Computed values

Within DFT (PBE), FeNi [R$\bar{3}$m, rhombohedral] is found to have a density of 8.347 g/cm³, a mean distance to the nearest neighbour of 2.523 Å, a lattice constant a of 2.523 Å, a lattice constant c of 12.40 Å and a mean distance from the Ni site to its 12 nearest neighbours of 2.526 Å. In the lab, FeNi (tetrataenite, P4/mmm) shows a density of 8.28 g/cm³. Ba$_{3}$PbTa$_{2}$O$_{9}$ [P6$_{3}$/mmc, hexagonal] was studied in DFT (r2SCAN), where its density equals 7.377 g/cm³, its mean distance to the nearest neighbour equals 2.168 Å, its lattice constant a equals 6.015 Å, its lattice constant c equals 16.16 Å and its mean distance from the Pb site to its 6 nearest neighbours equals 2.471 Å. PbHgSe$_{2}$ [R3m, rhombohedral] was studied in rev-vdW-DF2, where its density equals 7.674 g/cm³, its mean distance to the nearest neighbour equals 2.734 Å, its lattice constant a equals 4.258 Å, its lattice constant c equals 23.39 Å and its mean distance from the Hg site to its 4 nearest neighbours equals 2.714 Å. Within DFT (PBEsol), trigonal Mg$_{3}$As$_{2}$ is found to have a density of 3.520 g/cm³, a mean distance to the nearest neighbour of 2.665 Å, a lattice constant a of 4.261 Å, a lattice constant c of 6.684 Å and a mean distance from the As site to its 7 nearest neighbours of 2.753 Å. In experiments on it, a = 4.264, c = 6.738 Å (La2O3 type). In experiments on Mg3As2 (phase not stated), the density is 3.148 g/cm³ (298 K, cubic). HfSn4S10 [P-3m1] was studied in rVV10, where its density equals 4.599 g/cm³, its mean distance to the nearest neighbour equals 2.612 Å, its lattice constant a equals 3.725 Å, its lattice constant c equals 29.27 Å and its mean distance from the Hf site to its 6 nearest neighbours equals 2.582 Å. WCu$_{2}$Al [Fm$\bar{3}$m, cubic] was studied in DFT (PBEsol), where its density equals 10.56 g/cm³, its mean distance to the nearest neighbour equals 2.584 Å, its lattice constant a equals 5.967 Å and its mean distance from the Cu site to its 8 nearest neighbours equals 2.584 Å. GeC$_{7}$ [P$\bar{4}$3m, cubic] ((001) biaxial strain, ε = -1%) was studied in DFT (PBE), where its density equals 4.562 g/cm³, its mean distance to the nearest neighbour equals 1.646 Å, its shortest distance from Ge to its first shell of neighbours equals 1.817 Å, its longest distance from Ge to its first shell of neighbours equals 1.817 Å and its strain normal to the (001) plane equals 0.429 %. Within DFT (PBE), InGaSbAs [P3m1, trigonal] is found to have a density of 5.303 g/cm³, a mean distance to the nearest neighbour of 2.639 Å, a lattice constant a of 4.374 Å, a lattice constant c of 14.41 Å and a mean distance from the Sb site to its 4 nearest neighbours of 2.712 Å. Li4MoCo3P4 [Amm2] was studied in DFT (PBE), where its density equals 4.180 g/cm³, its mean distance to the nearest neighbour equals 2.360 Å, its lattice constant a equals 3.720 Å, its lattice constant b equals 7.574 Å, its lattice constant c equals 11.97 Å and its mean distance from the Co site to its 4 nearest neighbours equals 2.262 Å. K$_{2}$RbScCl$_{6}$ [Fm$\bar{3}$m, cubic] was studied in DFT (r2SCAN), where its density equals 2.082 g/cm³, its mean distance to the nearest neighbour equals 2.822 Å, its lattice constant a equals 11.04 Å and its mean distance from the Sc site to its 6 nearest neighbours equals 2.479 Å. Within DFT (PBE), NaInO$_{2}$ [R$\bar{3}$m, rhombohedral] (at 4.5 GPa) is found to have a density of 5.703 g/cm³, a mean distance to the nearest neighbour of 2.267 Å and a mean distance from the In site to its 4 nearest neighbours of 2.218 Å. Within PBE+D3(BJ), Sb2Sr2CdFe2O8 [I4/mmm] is found to have a density of 6.154 g/cm³, a mean distance to the nearest neighbour of 2.110 Å, a lattice constant a of 3.667 Å, a lattice constant c of 30.93 Å and a mean distance from the Cd site to its 8 nearest neighbours of 2.455 Å.